First-principles data

According to TASK, V_O–N complex near the a-Al<sub>2</sub>O<sub>3</sub>/a-InGa<sub>3</sub>Zn<sub>2</sub>O<sub>8</sub> interface (in the amorphous Al<sub>2</sub>O<sub>3</sub>, 5.2 Å away from interface 1) (remark: one site in one model; a metastable level in HSE06; the defect moves or rebonds away from this site; includes a wider rearrangement of the stack; the same calculation in HSE06 missed its lab check) has a (+5/+4) charge transition level above the a-InGa<sub>3</sub>Zn<sub>2</sub>O<sub>8</sub> VBM of 1.07 eV.